- LiY₄S₅ (I4/m, #87): r2SCAN ⟨V_Bader⟩(Li) 3.8 Å3, ⟨V_Bader⟩(Y) 15.1 Å3, ⟨V_Bader⟩(S) 28.6 Å3
- Cs₂BaV₃F₁₂ (C2/m, #12): r2SCAN+U ⟨V_Bader⟩(Cs) 36.0 Å3, ⟨V_Bader⟩(Ba) 23.7 Å3, ⟨V_Bader⟩(V) 8.5 Å3, ⟨V_Bader⟩(F) 15.1 Å3
- CrRh₅Al₄ (P4/mmm, #123): r2SCAN ⟨V_Bader⟩(Cr) 10.8 Å3, ⟨V_Bader⟩(Rh) 20.6 Å3, ⟨V_Bader⟩(Al) 4.9 Å3
- NiPd₅Zn₆ (Cmmm, #65): r2SCAN ⟨V_Bader⟩(Ni) 12.7 Å3, ⟨V_Bader⟩(Pd) 16.5 Å3, ⟨V_Bader⟩(Zn) 11.2 Å3